First-principles data

With PBEsol+SOC, we obtain for rutile SnO2 (-1.2% uniaxial deformation along [100]) a computed minimum direct energy gap of 1.027 eV. As measured, unstrained SnO2 (tetragonal, P42/mnm) has a band gap of 3.6 eV.